Computed values

Task: estimate the PBEsol result for Sn3Si2CGe4 (C2).
Answer: energy relative to the composition-weighted average of Si$_{5}$CGe$_{4}$ and Sn$_{5}$CGe$_{4}$ in their I$\bar{4}$ forms 6.300 meV/atom

Q: What does r2SCAN give for Sn$_{4}$SiCGe$_{4}$ (P1, triclinic)?
A: The energy relative to the composition-weighted average of Si$_{5}$CGe$_{4}$ and Sn$_{5}$CGe$_{4}$ in their I$\bar{4}$ forms is 5.573 meV/atom.